{"compound": "tetragonal YAl2Sn", "space_group": "P4/mmm", "method": "DFT-r2SCAN", "unscreened free-carrier plasma energy ħω_p [eV]": 7.21, "minimum unscreened plasma energy over polarizations [eV]": 6.99, "lowest plasmon frequency [eV]": 14.49, "negative of the ratio of the real to the imaginary part of the permittivity at 633 nm": 0.34, "solar-weighted absorptance of an optically thick sample [%]": 28, "visible light transmittance of a 10 nm film [%]": 17}
{"compound": "orthorhombic Sr3Rh4As4", "space_group": "Pmmm", "method": "DFT-r2SCAN", "unscreened free-carrier plasma energy ħω_p [eV]": 3.16, "minimum unscreened plasma energy over polarizations [eV]": 2.33, "lowest plasmon frequency [eV]": 14.32, "negative of the ratio of the real to the imaginary part of the permittivity at 633 nm": 0.05, "solar-weighted absorptance of an optically thick sample [%]": 46, "visible light transmittance of a 10 nm film [%]": 33}
{"compound": "orthorhombic Ca4NiSn8", "space_group": "Pmm2", "method": "DFT-r2SCAN", "unscreened free-carrier plasma energy ħω_p [eV]": 4.20, "minimum unscreened plasma energy over polarizations [eV]": 2.69, "lowest plasmon frequency [eV]": 12.99, "negative of the ratio of the real to the imaginary part of the permittivity at 633 nm": 0.96, "solar-weighted absorptance of an optically thick sample [%]": 30, "visible light transmittance of a 10 nm film [%]": 33}
{"compound": "monoclinic AlTeSe4", "space_group": "P2/m", "method": "r2SCAN+rVV10", "unscreened free-carrier plasma energy ħω_p [eV]": 2.91, "minimum unscreened plasma energy over polarizations [eV]": 1.82, "lowest plasmon frequency [eV]": 18.90, "solar-weighted absorptance of an optically thick sample [%]": 64, "visible light transmittance of a 10 nm film [%]": 37, "bandwidth of hyperbolic dispersion [eV]": 0.00}